First-principles data

[optB88-vdW//rev-vdW-DF2] the reaction cyclo[CCCHCHCH]* → CHCHCHCC* on Si-terminated NbSi2(10-12) (remark: not checked against measurements; the surface itself rearranges): surface reaction energy ΔE, each adsorbate in its own cell = -0.06 eV
[r2SCAN+rVV10] bare Cu(111), reaction [C4H10O3P]* + MoO2Cl2 → Cl* + [C4H10O3P]MoO2Cl* at a full inhibitor layer of butylphosphonic acid (bound by BuPO3H2 → PC4H10O3* + ½ H2; 5.4 per nm²), 1.48 nm² cell (remark: not checked against measurements; a chelated product may be lower): reaction energy to the adsorbed products, relative to the separated reactants = -0.36 eV
[rev-vdW-DF2] C₆H₆* → cyclo[CCHCHCHCHCH]* + H* on the Mo(111) surface (remark: not checked against measurements): surface reaction energy ΔE, each adsorbate in its own cell = 0.07 eV
[r2SCAN+rVV10//rev-vdW-DF2] hydrogen transfer from adsorbed CH₃O to the Si-terminated HfSi(210) surface (b < c < a setting) to form adsorbed HCHO (remark: not checked against measurements): surface reaction energy ΔE, each adsorbate in its own cell = 0.54 eV
[r2SCAN+rVV10] amorphous Al2O3 with 7.2 OH per nm², reaction O-H* + WCl5 → O-WCl4* + HCl at a full inhibitor layer of bis(dimethylamino)dimethylsilane (bound by SiMe2(NMe2)2 + H* → SiC4H12N* + C2H7N; 1.8 per nm²), 1.11 nm² cell (remark: not checked against measurements; one patch of a glass that a learned potential made; the slab has a lower form): reaction energy to the adsorbed products, relative to the separated reactants = -1.14 eV, energy of the separated products relative to the separated reactants = -1.06 eV
[RPBE//rev-vdW-DF2] CHCHC(O)CHC* dissociation to CCHC(O)CHC* + H* at the (0001) surface of ruthenium (remark: not checked against measurements): surface reaction energy ΔE, each adsorbate in its own cell = -0.27 eV
[rev-vdW-DF2//r2SCAN+rVV10] otherwise Cl-terminated Si(001)-(2×1), reaction H* + H* → H2(g) (recombinative desorption) at the two atoms of one dimer (Si-H and Si-H), surface supercell of 2.36 nm² (remark: not checked against measurements): reaction energy with products at infinite separation = 2.02 eV, reaction energy ΔE before by-product desorption, products adsorbed = 1.92 eV, desorption energy E_des (gaseous product) = 0.09 eV
[optB88-vdW//rev-vdW-DF2] reaction AlCpCl* → Al(Cp)* + Cl* on Al/Ni-terminated NiAl(110) (remark: this method puts whole depositions too far uphill): surface reaction energy ΔE, each adsorbate in its own cell = 0.13 eV
[rev-vdW-DF2] the reaction SiBr3N(CH3)2* → SiBr2N(CH3)2* + Br* on Si-terminated C54-TiSi2(111) (remark: not checked against measurements): surface reaction energy ΔE, each adsorbate in its own cell = -1.11 eV
[ωB97M-V//r2SCAN+rVV10] a-Si₃N₄ with an areal density of 4.3 per nm² for NH₂ and 4.3 per nm² for NH, reaction Ru(tmm)(CO)3 → Ru(tmm)(CO)2* + CO (Ru(tmm)(CO)3 = tricarbonyl(trimethylenemethane)ruthenium) at a full inhibitor layer of butylamine (bound by BuNH2 → C4H11N*; 1.7 per nm²), less one molecule per cell,, supercell area of 1.16 nm² (remark: not checked against measurements; its edge-sharing tetrahedra may be unusually reactive; one patch of a glass that a learned potential made; other bonds change too; the slab has a lower form): reaction energy to the adsorbed products, relative to the separated reactants = -0.27 eV, energy of the separated products relative to the separated reactants = 0.00 eV
[RPBE//rev-vdW-DF2] the reaction Ti(CH3)(NH2)Cl3* → Ti(CH3)Cl3* + NH2* on N/Ti-terminated TiN(100) (remark: this method puts whole depositions too far uphill): surface reaction energy ΔE, each adsorbate in its own cell = 0.26 eV
[r2SCAN+rVV10//rev-vdW-DF2] dissociation of adsorbed CH₃CH(CH₂)CH₃ into CH₃C(CH₂)CH₃* and H* on Al-terminated θ-CuAl₂(001) (remark: not checked against measurements): surface reaction energy ΔE, each adsorbate in its own cell = 0.19 eV